Simulation summary

[DFT (PBE)] ordered PtGe0.5Si0.5 (space group P2_1/m, monoclinic): mean distance from the Pt site to its 10 nearest neighbours = 2.737 Å
[DFT (PBEsol)] Pt2Ni2SiGe3 (space group Pm): mean distance from the Pt site to its 10 nearest neighbours = 2.674 Å